rhombohedral Ni1 Pt1(10-10) slab (space group R-3m), thickness t = 3.9 Å by PBEsol => electronic density of states near the Fermi level (within about 0.2 eV) 1.806 states/eV per atom, spin polarisation near the Fermi level -49.40 %, largest on-site spin moment 0.878 μB
tetragonal Cd1 Ti1 (space group P4/nmm) by r2SCAN => electronic density of states near the Fermi level (within about 0.2 eV) 0.532 states/eV per atom
TaNbCN (space group R3m), (11-20) surface, 6.3 Å film by PBE => electronic density of states near the Fermi level (within about 0.2 eV) 0.563 states/eV per atom
Ni3S2, (10-11) film, about 12 Å thick by PBE => electronic density of states near the Fermi level (within about 0.2 eV) 0.537 states/eV per atom
beta-ZrSi by LDA => electronic density of states near the Fermi level (within about 0.2 eV) 0.273 states/eV per atom
rhombohedral MoB2(11-20) slab, thickness t = 4.5 Å by PBEsol => electronic density of states near the Fermi level (within about 0.2 eV) 0.336 states/eV per atom
SnGe (space group R-3m) by PW91 (remark: doubtful) => electronic density of states near the Fermi level (within about 0.2 eV) 0.045 states/eV per atom
monoclinic C3 Ta2 V1(010) slab (space group C2/c), thickness t = 4.6 Å by PBEsol => electronic density of states near the Fermi level (within about 0.2 eV) 0.551 states/eV per atom
B2 PdCu (space group Pm-3m) by LDA (remark: doubtful) => electronic density of states near the Fermi level (within about 0.2 eV) 0.702 states/eV per atom
orthorhombic Al2 Cu1 Mg1(001) slab (space group Cmcm), thickness t = 10.6 Å by rev-vdW-DF2 => electronic density of states near the Fermi level (within about 0.2 eV) 0.453 states/eV per atom
vacancy-ordered double perovskite Rb2WCl6(111) slab (space group Fm-3m), thickness t = 22.7 Å by PBE => electronic density of states near the Fermi level (within about 0.2 eV) 1.203 states/eV per atom
khatyrkite (Al2Cu), (101) face, thickness t = 5.6 Å by PBEsol => electronic density of states near the Fermi level (within about 0.2 eV) 0.399 states/eV per atom